Calculated properties

| Compound | Case | Functional | Remark | Result |
|---|---|---|---|---|
| Si–O bond cleavage in Si(OSiH3)F2-OSiH3 (a cluster model of SiO2) by H2O2 in aqueous solution with the reagent's O–O bond left intact | associative pathway, 3 additional explicit waters, etchant concentration 1 mol/L | ωB97M-V/SMD//B3LYP-D4 | this method missed its lab check | G(reactant complex) − G(separated reactants) at 25 °C 28.7 kJ mol⁻¹; G(adduct intermediate) − G(separated reactants) at 25 °C 57.9 kJ mol⁻¹; G_rel of transition state 2 (H transfer and Si–O bond rupture, 25 °C, zero at the isolated reactants) 72.7 kJ mol⁻¹; ΔGPC relative to isolated reactants (T = 25 °C) 63.8 kJ mol⁻¹ |
| the aqueous cleavage of the Hf-N bond of Hf(OH)3-NH2 (a cluster model of the oxidised surface of a nitride of Hf) by HF with H3O⁺ | 3 further explicit waters, etchant at 1 mol/L, its parts already together, a path on which the metal first binds the new group | PBE0-D3(BJ)/SMD//B3LYP-D4 | this method missed its lab check; includes the metal's uptake of water; the metal may hold too few waters | G(reactant complex) − G(separated reactants) at 25 °C -160.8 kJ mol⁻¹; activation free energy from the separated reactants to the first transition state (Hf–F bond formation) at 25 °C -116.9 kJ mol⁻¹; free energy at 25 °C of the intermediate with the bond unbroken and a new non-aqua ligand on the metal centre, relative to the isolated reactants -187.3 kJ mol⁻¹; ΔG(isolated reactants → transition state 2) for cleavage of the Hf–N bond at 25 °C -137.4 kJ mol⁻¹; ΔGPC relative to isolated reactants (T = 25 °C) -199.7 kJ mol⁻¹ |